- TaScO4 (space group Pnc2), vacancy on the Sc sublattice (V_Sc): r²SCAN with HSE06 band edges (remark: further charges may be stable) N_unpaired (q = +2) 1, N_unpaired (q = 0) 1, N_unpaired (q = -3) 0.00
- Mg0.75Mn0.25CuSb (space group F-43m), random alloy: r2SCAN meta-GGA alloy mixing energy E_mix 2.2 meV per atom, interaction parameter of mixing Ω_mix 0.035 eV per shared site, density 6.17 g cm⁻³, (V − V_Vegard)/V_Vegard 0.0 %
- SnAg2TeS2 (space group Imm2), neutral vacancy on the Te sublattice (V_Te), in the tellurium-rich limit: r²SCAN+rVV10 formation energy before geometry optimization 2.50 eV, change in net magnetisation 0.0 Bohr magnetons
- Ni4ZnO5 (010) (space group Immm), Ni4ZnO5-terminated, with Ni4ZnO5 beneath: r²SCAN+U on-site magnetic moment μ of the outermost Ni atoms 1.65 Bohr magnetons
- IrAs0.75Sb2.25 (space group Im-3), random alloy: HSE06 hybrid DFT computed Eg bowing factor 1.06 eV
- Cu3AgO2 (space group R-3m), O self-interstitial (O_i): HSE06 hybrid DFT (remark: further charges may be stable) (-1/0) level relative to the valence band maximum 0.77 eV, (-1/0) level's depth below the conduction band minimum 1.18 eV, (-2/-1) level relative to the valence band maximum 1.89 eV, (-2/-1) level's depth below the conduction band minimum 0.06 eV
- HgAg2GeS4 (112) (space group I-42m), terminated by 3 S, with Ag2HgGe beneath, from the bulk band edges: HSE06 hybrid DFT electron affinity (EA) 5.28 eV
- BeCdS2 (space group I-42d), vacancy on the Cd sublattice (V_Cd): r²SCAN with HSE06 band edges (remark: further charges may be stable) N_unpaired (q = +4) 0.00, N_unpaired (q = +2) 0.00, N_unpaired (q = 0) 0.00, N_unpaired (q = -1) 1, N_unpaired (q = -2) 0.00
- vysotskite (PdS), (121) face, S-terminated, with S and Pd beneath, from the bulk band edges: HSE06 hybrid DFT VBM depth below vacuum 6.36 eV
- SmSbTe (space group P4/nmm): r²SCAN+rVV10 DOS at the Fermi level (SOC included) 0.17 per eV per atom
- stannite CdCu2SiTe4 (space group I-42m), F-for-Te substitution (F_Te), in the growth limit that most favours this defect: r²SCAN+rVV10 with HSE06 band edges energy of defect formation with the Fermi level at the gap centre 2.16 eV
- chalcopyrite ZnGeAs2, Li-for-Zn substitution (Li_Zn): r²SCAN with HSE06 band edges (-1/0) level relative to the valence band maximum 0.01 eV, (-1/0) level's depth below the conduction band minimum 1.02 eV
- pyrochlore Ir2Bi2O7 (110), terminated by half a layer of BiIr, with 2 O beneath: r2SCAN meta-GGA surface relaxation Δz of the outer Bi atoms (relative to the slab center, outward positive) 0.05 angstrom, surface relaxation Δz of the outer Ir atoms (relative to the slab center, outward positive) -0.54 angstrom
- KLi2O3H3 (10-1) (space group P21/m), H-terminated, with KH beneath, from the bulk band edges: r²SCAN+rVV10 VBM depth below vacuum 4.65 eV
- A15 W, migration of the W vacancy, path: the easiest that leads in all three directions: r²SCAN on a learned potential's paths Em (3D) 2.80 eV
- TaPbS2 (10-11) (space group P63/mmc), S-terminated, with S and Ta beneath: r2SCAN meta-GGA WF 4.63 eV
- byströmite (MgSb2O6), (101) face, terminated by half a layer of O, with half a layer of Mg, half a layer of O and O beneath, from the bulk band edges: r2SCAN meta-GGA electron affinity (EA) 5.55 eV
- InBiS3 (001) (space group P21/m), S-terminated, with Bi beneath: r²SCAN+rVV10 surface energy σ 0.41 J m-2
- Au2P3 (111) (space group C2/m), Au-terminated, with P beneath: r2SCAN meta-GGA WF 5.05 eV
- NbO2 (10-1) (space group P21/c), O-terminated, with O and Nb beneath, from the bulk band edges: r2SCAN meta-GGA VBM depth below vacuum 5.14 eV
- Bi4Au3Y3 (space group I-43d), vacancy on the Y sublattice (V_Y), in the growth limit that most favours this defect: r²SCAN+rVV10 with HSE06 band edges (remark: further charges may be stable) energy of defect formation with the Fermi level at the gap centre 1.62 eV
- ZnTe, Zr-for-Zn substitution (Zr_Zn), in the growth limit that most favours this defect: r²SCAN+rVV10 with HSE06 band edges (remark: further charges may be stable) formation energy (charge -4, Fermi level at VBM) 11.89 eV
- Pb0.491Sr0.509S (space group Fm-3m), random alloy: r²SCAN+rVV10 average Pb–S nearest-neighbor distance 3.00 angstrom, average Sr–S nearest-neighbor distance 2.99 angstrom
- NiAs-type FeSb (space group P63/mmc), (0001) surface, ending in Fe over Sb: r2SCAN meta-GGA WF 3.57 eV
- Al2SiTe (space group I-42d), self-trapped hole: r²SCAN+rVV10 (remark: no self-trapped carrier was found) trapping energy E_trap 0.00 eV
- La5O2NS4 (space group C2/m), Zr-for-La substitution (Zr_La), 4i site, fractional coordinates 0.08, 0, 0.59, growth regime where this defect forms most readily: r²SCAN with HSE06 band edges formation energy (charge +1, Fermi level at VBM) -0.94 eV
- Mg2MnP2O8 (011) (space group P21/c), O-terminated, with Mg, O, P and O beneath, from the bulk band edges: r²SCAN+U electron affinity (EA) 2.50 eV
- PdF4 (space group Fdd2), interstitial Pd: r²SCAN with HSE06 band edges (remark: further charges may be stable) N_unpaired (q = +2) 2, N_unpaired (q = +1) 1
- zircon-type CrYO4 (110), terminated by 2 O, with YCr beneath: r2SCAN meta-GGA direction-averaged surface stress (tensile positive) 1.2 N/m
- HfZrO4 (space group Pc), Si migration by the interstitial mechanism, ordered ferroelectric, charge +4: HSE06 hybrid DFT migration barrier along [1 0 0] 2.06 eV
- Sc2TeO6 (space group P42/mnm), Zr on Sc's site, in the growth that favours it most: r²SCAN with HSE06 band edges (remark: further charges may be stable) energy of defect formation with the Fermi level at the gap centre 0.29 eV
- Cu2YO4 (211) (space group I41/a), O-terminated, with YO2 beneath, from the bulk band edges: HSE06 hybrid DFT electron affinity (EA) 4.69 eV